First-principles data

Si solute at the Σ5(210)[001] STGB in fcc Cu, 1 solute atom per 0.86 nm² by r²SCAN (remark: this method missed its lab check) -> impurity segregation energy from substitutional solution in bulk copper, energetically most favourable site (negative if bound) -0.38 eV
interfacial Al in the Cu(111)/TaN(111) coincidence cell (rocksalt TaN terminated by Ta), solute occupying the most open Cu site, one per 0.72 nm², surface cells matched 13:9, rotated by 13.9°, TaN strained -2.3% and -2.3% by r²SCAN (remark: not checked against measurements; an idealized interface, with no sites tried inside the TaN; the partner has distorted) -> solute binding energy relative to a substitutional site in bulk Cu, negative if bound -0.19 eV
molybdenum at the coincidence-lattice interface of copper (111) with the (0001) face of β-phase Si$_{3}$N$_{4}$, energetically preferred interstitial site, solute coverage of one atom per 0.50 nm², surface unit cells matched 9:1, relative rotation 0°, -0.3% and -0.3% strain on Si$_{3}$N$_{4}$ by r²SCAN (remark: not checked against measurements; an idealized interface, with no sites tried inside the Si3N4) -> solute binding energy relative to a substitutional site in bulk Cu, negative if bound 0.50 eV
Co at the coincidence interface of Cu(111) with O-terminated α-quartz SiO2(0001), one solute atom per 0.66 nm², matched at 4:1 surface cells, rotated by 0°, SiO2 strained by 2.8% and 2.8% by RPBE (remark: not checked against measurements; an idealized interface, with no sites tried inside the SiO2) -> impurity segregation energy from substitutional solution in bulk copper, energetically most favourable site (negative if bound) -0.22 eV
Al at the coincidence interface of Cu(111) with Al-terminated wurtzite AlN(0001), substituting on the most compressed Cu site, one solute atom per 0.72 nm², matched at 13:9 surface cells, rotated by 13.9°, AlN strained by -2.2% and -2.2% by r²SCAN (remark: not checked against measurements; an idealized interface, with no sites tried inside the AlN) -> solute binding energy relative to a substitutional site in bulk Cu, negative if bound 0.11 eV
Sn at the Cu(111)/3C-SiC(111) coincidence interface with Si-terminated SiC, one solute atom per 0.72 nm², with SiC strained -1.4% and -1.4% to fit a 13:9 surface-cell match at 13.9° rotation by RPBE (remark: not checked against measurements; an idealized interface, with no sites tried inside the SiC) -> impurity segregation energy from substitutional solution in bulk copper, energetically most favourable site (negative if bound) -0.32 eV
interfacial Pt in the Cu(111)/N-TiN(111) coincidence interface (N-terminated TiN), one solute atom per 0.66 nm², with TiN strained -2.4% and -2.4% to fit a 4:3 surface-cell match at 30° rotation by r²SCAN (remark: not checked against measurements; an idealized interface, with no sites tried inside the TiN) -> impurity segregation energy from substitutional solution in bulk copper, energetically most favourable site (negative if bound) 0.01 eV
Pd solute at the CSL-matched Cu(111)‖Ru(0001) interface, Γ = 1/0.72 atoms/nm², 13:12 interface supercell, twisted by 16.1°, Ru lattice strained -2.7% and -2.7% by PBEsol (remark: not checked against measurements; an idealized interface, with no sites tried inside the Ru) -> impurity segregation energy from substitutional solution in bulk copper, energetically most favourable site (negative if bound) 0.03 eV